With DFT (PBEsol), we obtain for the neutral point defect Al_In in ordered Sc0.25In0.5Al0.25N [R-3m, #166] (32-atom simulation cell, with respect to the elemental phases) a formation energy of -2.3 eV.
With DFT (PBEsol), we obtain for the (100) MgCu2GeSe4 surface [I-42m, #121] (thickness t = 11.4 Å) a calculated smallest direct gap of 0.661 eV.